Simulation summary

| Crystal | System | Theory | Remark | Result |
|---|---|---|---|---|
| breakup of surface-bound CCHC into adsorbed CHC and a C adatom on the (211) face of rhodium already carrying 19.7 oxygen atoms per square nanometer | slab area 1.07 × 10⁻¹⁴ cm² per cell | harmonic transition-state theory on optB88-vdW//rev-vdW-DF2 | the same calculation in rev-vdW-DF2 missed its lab check on clean surfaces' barriers; the surface itself rearranges; the layer rearranges into a higher form than its reference, and a lower one may exist; may include a further rebuilding of the surface | log10 of the rate constant of the forward reaction in s⁻¹ at 200 °C -8.2; log10 of the rate constant of the forward reaction in s⁻¹ at 300 °C -4.3; log10 of the rate constant of the forward reaction in s⁻¹ at 400 °C -1.5 |
| reaction RuCp2* + O* → Ru(cyclo[CCHCHCHCH])(Cp)* + OH* on Ru(10-15) precovered with 8.9 O per nm² | slab area 1.69 × 10⁻¹⁴ cm² per cell | harmonic transition-state theory on rev-vdW-DF2 | this method missed its lab check on clean surfaces' barriers; the layer rearranges into a higher form than its reference, and a lower one may exist; an adsorbate's ring lies on the surface, and has nearly left its metal; the layer rearranges into a lower form than its reference; the layer has a lower arrangement that the search missed; the barrier may be far too high, as the path may not begin at the reactant's lowest pose; the search may have missed a lower arrangement of the layer; may be too fast, as any rise to the separated fragments isn't counted | log10 k_fwd (s⁻¹ per site, unit coverages) at 200 °C -2.5; log10 k_fwd (s⁻¹ per site, unit coverages) at 300 °C 0.2; log10 k_fwd (s⁻¹ per site, unit coverages) at 400 °C 2.0 |